DFT results

When the etch step (*O)2SiF2 + HCl(g) + H2O(g) → (*O)SiClF2 + *OH + H2O(g) (HCl breaking the Si-O back bond, with H2O as the proton's relay; once the site has reacted with 1 HF) on OH-terminated a-SiO2, 4.1 OH/nm² (initial bond lengths at one Si site: Si–F 1.57 and 1.58 Å, Si–O 1.59 and 1.61 Å, cell area 1.45 nm²) is calculated with transition-state theory on ωB97M-V//r2SCAN+rVV10 (remark: r2SCAN+rVV10 missed its lab check on barriers; one patch of a glass that a learned potential made; one site of one small amorphous model; the products lie above the transition state; the surface is metastable, as it has a lower form), the log10 of the rate coefficient in s⁻¹ for crossing the activation barrier from the adsorbed state, 25 °C is -4.7, the log10 of the rate coefficient in s⁻¹ for crossing the activation barrier from the adsorbed state, 250 °C is 2.2 and the log10 of the rate coefficient in s⁻¹ for crossing the activation barrier from the adsorbed state, 600 °C is 5.8.